## Y5P4 (I4/m)
HSE06 results
net moment: 0.00 μB/atom

## In2Ge (P2_1/m)
PBEsol results
net moment: 0.00 μB/atom

## PrZn3WN5 (Ima2)
r2SCAN results
remark: 4f moments left out
net moment: 0.00 μB/atom

## BaSrTc2O6 (P4/mmm)
HSE06 results
net moment: 0.00 μB/atom

## Ti2Se5 (P-1)
r2SCAN+rVV10 results
net moment: 0.00 μB/atom

## Au2Sn3S4 (R-3m)
r2SCAN+rVV10 results
net moment: 0.00 μB/atom

## PdAs2O6 (P-31m)
r2SCAN results
net moment: 0.00 μB/atom

## Na2OsF7 (C2/m)
r2SCAN results
net moment: 0.00 μB/atom

## SrAg2As2O7 (P1)
r2SCAN results
net moment: 0.00 μB/atom

## Ag3InGeO5 (Amm2)
r2SCAN results
net moment: 0.00 μB/atom

## LiHoCdP2 (P4/nmm)
r2SCAN results
remark: 4f moments left out
net moment: 0.00 μB/atom

## Pt2TiGe (Fm-3m)
r2SCAN results
net moment: 0.00 μB/atom

## WFeBi2 (C2/m)
r2SCAN+rVV10 results
net moment: 0.00 μB/atom

## Li3Mg3AlP4 (F-43m)
r2SCANh results
net moment: 0.00 μB/atom

## NiRuTaO6 (Cmmm)
HSE06 results
net moment: 0.11 μB/atom

## palladium monocarbide (PdC) (P3)
r2SCAN+rVV10 results
remark: the magnetic order is undecided
net moment: 0.17 μB/atom